MgScGaO4 [#160], ε_biax = +1.6% in the (0001) plane, all other strains zero | DFT (PBEsol) | directionally averaged hole effective mass (harmonic mean): 1.462 m₀ | energy relative to the unstrained structure: 6.569 meV per atom | average of the two in-plane principal stresses (tension taken as positive): 5.917 GPa
In2GaAlN4 [Cm] | GLLB-SC | directionally averaged hole effective mass (harmonic mean): 0.415 m₀
NaLiS2 [P63/mmc], +1.6% uniaxial strain along [1-100], other dimensions held | DFT (PBE) | directionally averaged hole effective mass (harmonic mean): 0.738 m₀
YHf2TaO8 [I-4] | DFT (PBE) | directionally averaged hole effective mass (harmonic mean): 1.835 m₀
InGaP2 [#8], -0.75% [100] uniaxial strain | DFT (PBEsol) | directionally averaged hole effective mass (harmonic mean): 0.187 m₀
In4SeS3 [#1], -0.75% equibiaxial strain in (001) | PBEsol+D3 | directionally averaged hole effective mass (harmonic mean): 0.332 m₀
LuGaO3 [#12] | DFT (PBE) (remark: doubtful) | directionally averaged hole effective mass (harmonic mean): 1.429 m₀
Cd2SeTe [#156], +3% equibiaxial strain in (0001) | DFT (PBEsol) (remark: doubtful: the gap is so narrow that the bands may be inverted) | directionally averaged hole effective mass (harmonic mean): 0.148 m₀